With HSE06 on r²SCAN geometries, we obtain for an H atom (neighbours Zn at 1.79 Å (which has 4 O); nearest O at 2.00 and 2.31 Å) with the most spin in its sphere at interstitial H (charge 0; as H on metal; nearest metals Zn at 1.8 Å, Ga at 2.3 Å, Zn at 2.4 Å, Ga at 2.5 Å and Ga at 3.3 Å) in amorphous InGaZnO4 cooled from the melt at 270 K/ps (remark: a learned potential made the glass; the structure isn't a minimum in HSE06; this form is never the stable one in HSE06) an isotropic ¹H hyperfine coupling of 1055 MHz, a principal ¹H hyperfine value (smallest in size) of 1051 MHz, a principal ¹H hyperfine value (middle in size) of 1057 MHz and a principal ¹H hyperfine value (largest in size) of 1058 MHz.